DFT results

With r2SCAN+U, we obtain for Mn6OF11 in #5 an average Bader volume per Mn atom of 9.8 Å³, an average Bader volume per O atom of 15.1 Å³ and an average Bader volume per F atom of 14.2 Å³. Calculations on intermetallic Mn4Ni15In in #123 with r2SCAN meta-GGA yield an average Bader volume per Mn atom of 10.1 Å³, an average Bader volume per Ni atom of 11.7 Å³ and an average Bader volume per In atom of 13.8 Å³. Calculations on the cesium strontium uranium telluride Cs3Sr2UTe6 in #12 with r2SCAN+rVV10 yield an average Bader volume per Cs atom of 41.2 Å³, an average Bader volume per Sr atom of 21.0 Å³, an average Bader volume per U atom of 22.3 Å³ and an average Bader volume per Te atom of 52.9 Å³. Calculations on Ag2GeP2 in #122 with r2SCAN meta-GGA yield an average Bader volume per Ag atom of 20.1 Å³, an average Bader volume per Ge atom of 15.2 Å³ and an average Bader volume per P atom of 20.4 Å³. With r2SCAN meta-GGA, we obtain for YZrF7 in P21 an average Bader volume per Y atom of 11.8 Å³, an average Bader volume per Zr atom of 9.9 Å³ and an average Bader volume per F atom of 15.8 Å³. With r2SCAN meta-GGA, we obtain for kappa-aluminium oxide an average Bader volume per Al atom of 3.3 Å³ and an average Bader volume per O atom of 12.8 Å³. Calculations on the barium cerium zinc sulfide BaCe2ZnS5 in #140 with r2SCAN meta-GGA yield an average Bader volume per Ba atom of 26.3 Å³, an average Bader volume per Ce atom of 19.6 Å³, an average Bader volume per Zn atom of 12.4 Å³ and an average Bader volume per S atom of 27.3 Å³. Calculations on CsTi2(PO3F)2(PO4)F2 in P2/c with r2SCAN meta-GGA yield an average Bader volume per Cs atom of 38.0 Å³, an average Bader volume per Ti atom of 6.7 Å³, an average Bader volume per P atom of 2.8 Å³, an average Bader volume per O atom of 16.4 Å³ and an average Bader volume per F atom of 16.5 Å³. Calculations on CeNH in #216 with r2SCAN meta-GGA yield an average Bader volume per Ce atom of 17.0 Å³, an average Bader volume per N atom of 15.6 Å³ and an average Bader volume per H atom of 7.3 Å³. With r2SCAN meta-GGA, we obtain for the zirconium titanium indium carbide Zr2TiInC in #123 an average Bader volume per Zr atom of 15.8 Å³, an average Bader volume per Ti atom of 12.6 Å³, an average Bader volume per In atom of 30.1 Å³ and an average Bader volume per C atom of 15.0 Å³. Calculations on the silver bismuth fluoride AgBi2F12 in #2 with r2SCAN+rVV10 yield an average Bader volume per Ag atom of 14.7 Å³, an average Bader volume per Bi atom of 11.8 Å³ and an average Bader volume per F atom of 14.6 Å³. With r2SCAN meta-GGA, we obtain for the barium calcium copper fluoride BaCaCuF7 in #14 an average Bader volume per Ba atom of 23.8 Å³, an average Bader volume per Ca atom of 11.6 Å³, an average Bader volume per Cu atom of 7.0 Å³ and an average Bader volume per F atom of 13.9 Å³. With r2SCAN meta-GGA, we obtain for the calcium nitride CaN in #12 an average Bader volume per Ca atom of 15.0 Å³ and an average Bader volume per N atom of 20.1 Å³. With r2SCAN meta-GGA, we obtain for AgAs2O6 in #12 an average Bader volume per Ag atom of 15.0 Å³, an average Bader volume per As atom of 5.9 Å³ and an average Bader volume per O atom of 12.0 Å³. Calculations on intermetallic HfTaNb4 in #12 with r2SCAN meta-GGA yield an average Bader volume per Hf atom of 17.0 Å³, an average Bader volume per Ta atom of 20.1 Å³ and an average Bader volume per Nb atom of 18.7 Å³. With r2SCAN+rVV10, we obtain for C8H6N2 in #19 an average Bader volume per C atom of 10.0 Å³, an average Bader volume per H atom of 6.2 Å³ and an average Bader volume per N atom of 16.7 Å³. Calculations on intermetallic Hf3VPd12 in #123 with r2SCAN meta-GGA yield an average Bader volume per Hf atom of 12.4 Å³, an average Bader volume per V atom of 10.7 Å³ and an average Bader volume per Pd atom of 16.7 Å³. Calculations on intermetallic Ta3Mo in #65 with r2SCAN meta-GGA yield an average Bader volume per Ta atom of 17.1 Å³ and an average Bader volume per Mo atom of 18.2 Å³. Calculations on beta-lithium beryllium silicate with r2SCAN meta-GGA yield an average Bader volume per Li atom of 3.0 Å³, an average Bader volume per Be atom of 1.4 Å³, an average Bader volume per Si atom of 2.8 Å³ and an average Bader volume per O atom of 15.1 Å³. With r2SCAN+rVV10, we obtain for C8H10N8O2 in #14 an average Bader volume per C atom of 9.1 Å³, an average Bader volume per H atom of 3.5 Å³, an average Bader volume per O atom of 19.9 Å³ and an average Bader volume per N atom of 13.0 Å³. Calculations on the gold bismuth antimonide AuBi2Sb2 in #12 with r2SCAN+rVV10 yield an average Bader volume per Au atom of 24.6 Å³, an average Bader volume per Bi atom of 30.0 Å³ and an average Bader volume per Sb atom of 27.6 Å³. Calculations on the sodium tantalum chloride Na2TaCl6 in #14 with r2SCAN+rVV10 yield an average Bader volume per Na atom of 9.4 Å³, an average Bader volume per Ta atom of 12.2 Å³ and an average Bader volume per Cl atom of 30.2 Å³. Calculations on the niobium cobalt phosphide NbCoP in #62 with r2SCAN meta-GGA yield an average Bader volume per Nb atom of 12.8 Å³, an average Bader volume per Co atom of 10.6 Å³ and an average Bader volume per P atom of 14.6 Å³. Calculations on intermetallic Y2Pd3Al5 in #72 with r2SCAN meta-GGA yield an average Bader volume per Y atom of 16.2 Å³, an average Bader volume per Pd atom of 29.6 Å³ and an average Bader volume per Al atom of 12.6 Å³. Calculations on intermetallic La3Ir2 in #148 with r2SCAN meta-GGA yield an average Bader volume per La atom of 24.2 Å³ and an average Bader volume per Ir atom of 30.4 Å³. With r2SCAN meta-GGA, we obtain for ZnZr4N3 in P63/mmc an average Bader volume per Zn atom of 23.1 Å³, an average Bader volume per Zr atom of 13.0 Å³ and an average Bader volume per N atom of 12.6 Å³. Calculations on C9H10AgClN6O4 in #2 with r2SCAN+rVV10 yield an average Bader volume per Ag atom of 20.1 Å³, an average Bader volume per C atom of 9.6 Å³, an average Bader volume per O atom of 16.7 Å³, an average Bader volume per N atom of 15.6 Å³, an average Bader volume per H atom of 5.8 Å³ and an average Bader volume per Cl atom of 5.4 Å³. Calculations on Y2MgCo in P4/mmm with r2SCAN meta-GGA yield an average Bader volume per Y atom of 19.5 Å³, an average Bader volume per Mg atom of 29.4 Å³ and an average Bader volume per Co atom of 27.6 Å³. Calculations on the titanium osmium germanide TiOsGe in #46 with r2SCAN meta-GGA yield an average Bader volume per Ti atom of 9.8 Å³, an average Bader volume per Os atom of 19.6 Å³ and an average Bader volume per Ge atom of 15.5 Å³. Calculations on MgMn6(PO4)6 in P1 with r2SCAN+U yield an average Bader volume per Mg atom of 4.9 Å³, an average Bader volume per Mn atom of 10.5 Å³, an average Bader volume per P atom of 2.8 Å³ and an average Bader volume per O atom of 16.5 Å³. Calculations on the strontium cobalt ruthenium oxide Sr3CoRu2O9 in #164 with r2SCAN+U yield an average Bader volume per Sr atom of 15.8 Å³, an average Bader volume per Co atom of 8.1 Å³, an average Bader volume per Ru atom of 9.4 Å³ and an average Bader volume per O atom of 12.1 Å³. Calculations on C14H32N6 in #2 with r2SCAN+rVV10 yield an average Bader volume per C atom of 7.3 Å³, an average Bader volume per H atom of 6.3 Å³ and an average Bader volume per N atom of 12.0 Å³.